[optB88-vdW] YTi2Ga4(101) surface (I4/mmm, No. 139), 12.5 Å thick film: electronic DOS in a window of about ±0.2 eV centered on the Fermi energy = 0.768 states/eV per atom
[DFT-PBEsol] BaTl2 (P63/mmc, No. 194) (remark: doubtful): electronic DOS in a window of about ±0.2 eV centered on the Fermi energy = 0.181 states/eV per atom
[DFT-PBEsol] Sn2SiGe3 (P3m1, No. 156) (remark: doubtful): electronic DOS in a window of about ±0.2 eV centered on the Fermi energy = 0.055 states/eV per atom
[DFT-PBE] Fe2P-type Pt2Ge(10-10) surface, 17.6 Å thick film: electronic DOS in a window of about ±0.2 eV centered on the Fermi energy = 0.268 states/eV per atom
[DFT-r2SCAN] cuprostibite (Cu2Sb), (100) surface, 10.1 Å thick film: electronic DOS in a window of about ±0.2 eV centered on the Fermi energy = 0.285 states/eV per atom
[DFT-PBE] NiSe (R3m), (11-20) surface, 19.7 Å film: electronic DOS in a window of about ±0.2 eV centered on the Fermi energy = 0.523 states/eV per atom
[DFT-PBEsol] VNbO4 (I-4m2, No. 119): electronic DOS in a window of about ±0.2 eV centered on the Fermi energy = 0.545 states/eV per atom, degree of spin polarisation around E_F = 89.70 %, largest local spin magnetic moment μ_spin = 1.676 μB
[PBEsol+D3(BJ)] 4H-Cu(0001) surface, 14.5 Å thick film: electronic DOS in a window of about ±0.2 eV centered on the Fermi energy = 0.323 states/eV per atom
[revPBE] PtCoOSe (R3m), (11-20) surface, 7.9 Å film: electronic DOS in a window of about ±0.2 eV centered on the Fermi energy = 0.594 states/eV per atom
[DFT (LDA)] SrPdZnSi2 (I-4m2, No. 119): electronic DOS in a window of about ±0.2 eV centered on the Fermi energy = 0.324 states/eV per atom
[DFT-r2SCAN] Ni3Al4(001) surface (C2/m, No. 12), 9.1 Å thick film (remark: doubtful): electronic DOS in a window of about ±0.2 eV centered on the Fermi energy = 0.534 states/eV per atom
[DFT-PBE] InGaAsSb (R3m): electronic DOS in a window of about ±0.2 eV centered on the Fermi energy = 0.115 states/eV per atom